{"compound": "InBSF4", "space_group": "F-43m", "method": "LAK", "remark": "doubtful", "density of states within about 0.2 eV of the Fermi energy [states/eV per atom]": 0.042}
{"compound": "MnRuPtCo", "space_group": "P4mm", "method": "PBE", "remark": "not the ground state", "density of states within about 0.2 eV of the Fermi energy [states/eV per atom]": 1.098, "⟨vF⟩ [10⁵ m/s]": 2.694, "degree of spin polarisation around EF [%]": 10.46, "largest on-site spin moment [Bohr magnetons]": 3.393}
{"compound": "NiAs-type NiTe", "space_group": "P63/mmc", "system": "-3% uniaxial strain along [0001], other dimensions held", "method": "r2SCAN", "calculated band gap [eV]": 0.0}
{"compound": "InGa2P3", "space_group": "Imm2", "system": "biaxial ε∥ = -1%, (001) plane", "method": "PBEsol", "E(ε) − E(0) [meV per atom]": 1.765, "avg. in-plane stress (+ = tension) [GPa]": -1.245}